Simulation summary

HSE06 gives Sb substituting for Se (site 2 of 3) in a sheet of PtSSe (1 in 9) (remark: doubtful) a work function of 5.61 eV.
PBEsol predicts that an Ir substitutional on Pt (IrPt) in Ca2Pt3Rh [R-3m, #166] (1-in-12 replacement) has a mean density of states in a window of roughly ±0.4 eV centred on EF of 0.488 states/eV per atom.
r2SCAN+D3(BJ) predicts that the (10-10) surface of ZrPtSi [P-62m] (15.1 Å film) has a work function of 4.47 eV.
HSE06 predicts that the (010) surface of double perovskite BiLuO6Sr2 (11.9 Å thick film) has a surface energy per unit area of 1.18 J/m^2.
HSE06 gives Y substituting for Ta in Ta [Im-3m] (3.12% Y) a mean density of states in a window of roughly ±0.4 eV centred on EF of 1.073 states/eV per atom.
r2SCAN+rVV10 gives the (11-20) surface of NiPt2Si3Ti3 [P3m1, #156] (8.1 Å thick film) a CBM depth below vacuum of 4.12 eV.
r2SCAN-L gives a neutral Hf interstitial in Mg3HfZr12 [P4/mmm] (32-atom cell) a mean density of states in a window of roughly ±0.4 eV centred on EF of 1.159 states/eV per atom.
HSE06 predicts that O8SnZr3 [P-43m, #215] has a computed energy band gap of 5.83 eV.
PET-MAD-S 1.6 (machine-learned potential) predicts that neutral N on the Si site (NSi) in NSiTi2 [P63/mmc, #194] (32-atom supercell, elemental reference states) has an E_form of 0.90 eV.
MACE-MPA-0 (machine-learned potential) predicts that SrCaZr2N4 [Imma] (remark: doubtful: the cell and its end members may not have kept one structure) has an energy of mixing ΔE_mix (reference states: CaZrN2 and SrZrN2, both in space group Imma) of 58.62 meV atom⁻¹.
r²SCAN predicts that the (100) surface of Pb3SSeTe [C2/m] (13.0 Å film) has an ionization potential (IP) of 4.54 eV.
r²SCAN predicts that Nb substituting for Te (site 1 of 2) in YAgTe2O8 [I-4] (1 in 8) (remark: doubtful) has a c-axis length of 11.37 Å.
TM predicts that the (10-10) surface of B6Sc2Ti [P6/mmm, #191] (9.3 Å thick film) (remark: doubtful: it includes the strain energy of another functional's geometry) has a surface energy per unit area of 3.35 J/m^2.
LDA predicts that TaRu2RhAl2 [P4mm] has a mean density of states in a window of roughly ±0.4 eV centred on EF of 0.588 states/eV per atom.
optB88-vdW predicts that neutral H at an interstitial site (H_i) in Ba3PdSn3 [P-1, #2] (28-atom supercell, elemental reference states) (remark: doubtful: it includes the strain energy of another functional's geometry) has an E_form of -0.36 eV.
M05-2X predicts that InAl4As2Sb3 [Cm] has a computed energy band gap of 2.33 eV.
vdW-DF3-opt1 predicts that the (11-20) surface of In3Se [R-3m] (5.9 Å film) has a mean density of states in a window of roughly ±0.2 eV centred on EF of 0.277 states/eV per atom.
HISS predicts that the (100) surface of RuCo2Ni2 [C2/m] (7.2 Å film) (remark: doubtful: it includes the strain energy of another functional's geometry) has a surface energy per unit area of 1.96 J/m^2.
PET-OMat-S (machine-learned potential) predicts that Cu4Si2Y3 [C2/m, #12] has a bulk modulus B0 of 87 GPa.
HISS gives the (101) surface of cristobalite O2Si [P41212, #92] (8.2 Å thick film) an ionization potential (IP) of 10.68 eV. As measured, O2Si (amorphous) has an ionisation energy of 9.4 eV.
r²SCAN predicts that a Zn substitutional on Cu (ZnCu) in Cu3MgNi2 [C2/m, #12] (1-in-18 replacement) has a mean density of states in a window of roughly ±0.4 eV centred on EF of 0.599 states/eV per atom.
PBEsol predicts that the (110) surface of RuPt5Pd4 [P4/mmm] (5.8 Å film) has a surface energy per unit area of 2.27 J/m^2.
GW (G0W0 from r2SCAN) predicts that a Ta substitutional on Cu (TaCu) in BC4CuN4 [P-43m, #215] (1-in-4 replacement) (remark: doubtful) has a computed width of the largest electronic gap close to EF of 1.900 eV.
LDA predicts that an Au substitutional on Cu (AuCu) in Cu2Hf [P6/mmm, #191] (1-in-24 replacement) (remark: doubtful: it includes the strain energy of another functional's geometry) has a substitution energy of -0.53 eV.
PBEsol gives the (110) surface of Al5IrNi3Pt [P4mm, #99] (6.2 Å thick film) a work function of 4.91 eV.
HSE06 gives the (110) surface of Au2Mg3Zn2 [Cmmm, #65] (11.9 Å thick film) a work function of 4.28 eV.
PBEsol gives a slab cut parallel to the (111) plane of Pd3V (approximately 11 Å thick, with Pt on the outermost Pd sites) a magnetic moment of 0.21 μ_B/atom.
PET-OMAD-S+D3(BJ) (machine-learned potential) gives GaS2 [P-1, #2] (remark: doubtful: it relaxed to a cell whose proportions differ from the given one's by over 8%) a volume of 20.0 Å3/atom.
r²SCAN predicts that a Sn substitutional on Al (SnAl) (next to 4 P) in Al4AsP3 [P-4m2, #115] (1-in-16 replacement) has an a of 3.938 Å, a c-axis length of 11.05 Å, a mean distance between the dopant and its 4 nearest neighbours of 2.561 Å and a change in cell volume per atom of 1.403 %.
DD-r2SCANH gives a Mg substitutional on Ba (MgBa) in Ba2LaO6Ta [R-3, #148] (1-in-6 replacement) a computed width of the largest electronic gap close to EF of 6.014 eV and a computed energy of the lowest unoccupied state relative to the highest occupied state of 6.014 eV.
HSE12s predicts that a neutral In vacancy (VIn) in In2Ti9Zn [P4/mmm, #123] (24-atom supercell) has a mean density of states in a window of roughly ±0.4 eV centred on EF of 0.953 states/eV per atom.
PBEsol predicts that the (110) surface of CaIrO3 [Cmcm] (6.0 Å film) (remark: doubtful) has a largest local spin magnetic moment μ_spin of 0.000 μ_B.